Task: estimate the rev-vdW-DF2 result for the band of the scissor of SiH2 bonded to two Si (one mode per cell) at the reacting site after the step Si2H6(g) → Si2H5* + H* (at the two atoms of one dimer (bare Si and bare Si)) on Si(001)-2×1 with adsorbed H on all spectator sites (simulation cell of 2.4 nm²) (remark: not checked against measurements; the product may have lower forms).
Answer: out-of-plane IR intensity per cell 11 km/mol

Task: estimate the rev-vdW-DF2 result for the band of the O-H stretch of OH bonded to Hf and Si (one mode per cell) at the reacting site after the step O-H* + Hf(NEtMe)4 → O-Hf(NEtMe)3* + HNEtMe on α-cristobalite SiO2(101) with 4.9 single silanols per nm² (1.6 nm² cell) (remark: not checked against measurements; the product may have lower forms).
Answer: out-of-plane IR intensity per cell 5.9 km/mol